| Crystal | Symmetry | Method | Remark | top zone-centre optical mode [cm⁻¹] |
|---|---|---|---|---|
| rhombohedral Pt4Ag3 | R3 | EAM (force field) | without LO-TO splitting | 201 |
| tetragonal Ta2MnIn | P4/mmm | PET-OMat-S (machine-learned potential) | without LO-TO splitting | 227 |